First-principles data

compound; space group; case; theory; electron effective mass [electron masses]
BaO6PbTi2; Amm2; pressurized to 3 GPa; PBEsol+U; 0.74